## monoclinic Br1 Cl5 Rb2 Te1 (space group #8)
SevenNet-l3i5 (machine-learned potential) results
bulk modulus: 8 GPa

## cubic Co2 Ga1 Ru1 (space group #225), lattice parameters set to FeCo2Ga values
WC results
net magnetic moment: 0.96 μB/atom

## trigonal Cd2 Mg1 S6 Zn3 (space group #156)
DSH results
calculated band gap: 3.32 eV

## orthorhombic Co4 Ge3 La2 Si1 (space group #38)
SevenNet-l3i5 (machine-learned potential) results
transverse speed of sound in a polycrystal: 2.343 km/s
elastic Debye temperature: 304.4 K

## MgCd2S3 (space group P3m1)
HSE06 results
formation energy: -1.05 eV/atom

## L12 NbRh3
r²SCAN results
density of states within about 0.2 eV of the Fermi level: 0.526 states/eV per atom
mean Fermi velocity: 5.493 10⁵ m/s

## orthorhombic B2 Mn2 Rh1 (space group #65)
LAK results
remark: doubtful: it includes the strain energy of another functional's geometry
formation energy: -0.36 eV/atom

## Hg4STe3 (space group P3m1)
r2SCAN+D3(BJ) results
calculated band gap: 0.00 eV

## ScTaO4 (space group C2/c)
GGA-PBEsol results
density: 7.386 g/cm³
mean distance to the nearest neighbour: 1.940 Å
lattice constant a: 6.735 Å
lattice constant b: 10.54 Å
lattice constant c: 4.918 Å
β of the conventional cell: 131.7 °

## NaLuO2 (space group P63/mmc)
HSE06 results
calculated smallest direct gap: 5.302 eV

## monoclinic Ag1 F6 V1 (space group #12), uniaxial strain ε = +2% along [010]
HSE06 results
calculated band gap: 2.13 eV

## Ta2NbCN2 (space group Imm2)
HSE06 results
density of states within about 0.4 eV of the Fermi level: 0.173 states/eV per atom